Q: What does r²SCAN give for the Ge–vacancy complex (Ge_{Si}–V_{N}) in β-trisilicon tetranitride (#176) (-3 charge state, on the nitrogen site with 3 silicon neighbors between 1.73 and 1.74 Å)?
A: The ⟨q_Bader⟩ over 2 N atoms at 2.2 Å from the defect centre is -2.17 e, the ⟨q_Bader⟩ over 2 Si atoms at 2.3 Å from the defect centre is 2.02 e, the Bader charge on a single N atom at 2.5 Å from the defect centre is -2.23 e, the Bader charge on a single Si atom at 3.0 Å from the defect centre is 3.11 e, the Bader charge on a single Si atom at 3.1 Å from the defect centre is 3.11 e and the Bader charge on a single N atom at 3.2 Å from the defect centre is -2.35 e.

Q: What does ωB97M-V//ωB97X-D3(BJ) give for gaseous BiI3 (name: bismuth triiodide) (remark: not checked against measurements)?
A: The vertical ionisation energy (VIE) is 9.10 eV, the adiabatic ionization energy (AIE) including structural rearrangement of the cation is 8.84 eV and the adiabatic electron affinity (EA_a) is 2.60 eV.

Task: estimate the r2SCAN with semicore states result for an O atom (bonded to 3 In and 1 Zn at 1.96 to 2.35 Å) in low-density a-InGaZnO4 model with ρ = 5.24 g·cm⁻³ (quenched sample no. 3, free of defects) (remark: such values missed their lab check; a learned potential made the glass).
Answer: ¹⁷O quadrupole coupling constant (C_Q) 2.85 MHz

Q: What does one-shot HSE06 on r2SCAN+rVV10 orbitals and geometries give for a (100) slab in vacuum with 6 cation layers cleaved from bulk θ-Al2O3 (space group C2/m) (2×1 slab with HCl adsorbed on both sides, 2 per 33 Å² on each, indexed to a 11.8 × 2.9 × 5.6 Å cell) (remark: not checked against measurements; some molecules are loosely bound and turn easily; sensitive to the arrangement of H)?
A: The change in ionization potential relative to the bare film (from the bulk VBM, averaged over both surfaces) is 1.97 eV.